PBEsol+DMFT predicts that IrNiSn₄ (R-3m) has a largest lasting magnetic moment of any d shell in the paramagnetic regime of 0.040 μ_B, an instantaneous d-shell moment (maximum over sites) of 0.963 μ_B and a quasiparticle mass renormalization of 1.072.
GFN1-xTB (tight binding) predicts that ordered PbS₀.₂₅Te₀.₇₅ (C2/m) (-1.5% uniaxial strain along [010]) has an E_strain of 1.077 meV per atom and a uniaxial tensile stress (negative in compression) of -0.825 GPa.
HSE06 gives SrLa (P-3m1) a C33 of 39.21 GPa, a C44 of 5.55 GPa, a Voigt-Reuss-Hill Poisson ratio ν_VRH of 0.311, a polycrystalline longitudinal elastic wave velocity v_l of 2.627 km/s, a polycrystalline shear wave velocity of 1.377 km/s and a Θ_D (elastic) of 127.2 K.
HSEsol gives Y₆AlCr₂N₃ (C2/m) (remark: not the ground state) a calculated bandgap energy of 0.00 eV.
r²SCAN gives CsInCl₂ (R-3m) (remark: doubtful) a harmonic average of the effective mass of holes over crystal directions of 1.897 m_e.
r²SCAN gives ScAlN2 (Pmmm) a lattice parameter along the a axis of 3.006 Å, a b lattice parameter of 4.361 Å, a c-axis length of 9.068 Å, a ρ_calc of 4.189 g/cc and a mean NN distance of 2.094 Å.
HSE06+D3 gives NBrCl (P-1) (+2.4% biaxial strain in the (100) plane) a wavenumber of the lowest-lying optical phonon at the Brillouin zone centre (negative if imaginary) of -126.7 cm⁻¹.
HSE06 gives CuAl2-type AgIn₂ a wavenumber of the lowest-lying optical phonon at the Brillouin zone centre (negative if imaginary) of 52.20 cm⁻¹.
HSE06 gives MoPt2Zn (P4/mmm) a calculated bandgap energy of 0.00 eV.
r²SCAN gives In₄Bi (P-3m1) (-1.6% uniaxial strain along [1-100]) an atomic volume of 27.8 Å³ per atom.
PBEsol predicts that Co₃Si (P6₃/mmc) (+2% biaxial strain in the (10-10) plane) has an atomic volume of 10.4 Å³ per atom.
PET-OMAD-S (machine-learned potential) predicts that ordered In₀.₂₅Al₀.₇₅P₀.₇₅Sb₀.₂₅ (Pmm2) (+1.5% biaxial strain in the (001) plane) has an atomic volume of 23.9 Å³ per atom.
PBEsol predicts that CaZn₂Ga₃ (P6/mmm) has a wavenumber of the lowest-lying optical phonon at the Brillouin zone centre (negative if imaginary) of 33.95 cm⁻¹.
PBEsol predicts that Cu2CdPbSe2Te2 (Fmm2) (at 2 GPa) has a wavenumber of the lowest-lying optical phonon at the Brillouin zone centre (negative if imaginary) of 36.49 cm⁻¹.
When unstrained SrO (Fm-3m) is measured, the band gap is 6.0 eV. SG4 gives rock-salt SrO (-0.5% uniaxial strain along [110]) a calculated bandgap energy of 3.13 eV.
PET-OMat-S (machine-learned potential) predicts that Au₄Mg₃In₅ (P-43m) has a wavenumber of the lowest-lying optical phonon at the Brillouin zone centre (negative if imaginary) of 47.37 cm⁻¹.
In experiments on PtO2 (P-3m1), the highest zone-centre phonon is 560 cm⁻¹ (α, Eg, highest of Raman-active modes only, Raman scattering). LDA+U predicts that α-PtO2 (P-3m1) (remark: doubtful: it relaxed to a cell whose proportions differ from the given one's by over 8%; without LO-TO splitting) has a top zone-centre optical mode of 579 cm⁻¹.
HSE06 gives WTi₂SiC₄ (P3m1) a ΔH_f of 0.01 eV atom⁻¹.
mBEEF predicts that CdMnCr₄Se₈ (F-43m) (on the lattice of MgMnCr4Se8) has a net spin moment of 1.21 Bohr magnetons per atom.
HSE06+BSE gives KNa₂MgH₅ (Immm) an E_b (lowest direct exciton) of 0.904 eV and a refractive index n at 589 nm with electron-hole interaction of 2.027.
PBEsol+DMFT predicts that ordered TiSSe₀.₅Te₀.₅ (P3m1) has a largest lasting magnetic moment of any d shell in the paramagnetic regime of 0.097 μ_B, an instantaneous d-shell moment (maximum over sites) of 1.512 μ_B and a quasiparticle mass renormalization of 1.145.
As measured, unstrained Ga2O3 (β, C2/m) has a band gap of 4.85 eV (approximate). HSE06 gives Ga₂O₃ (Pnnm) (on the lattice of Al2O3) a calculated bandgap energy of 3.44 eV.
r²SCAN gives ordered In₀.₂Al₀.₈Sb₀.₂As₀.₈ (Imm2) a CBM effective mass of 0.19 m_e.
HSE06 predicts that Na2PtS2 (Cmc21) has a calculated bandgap energy of 2.27 eV.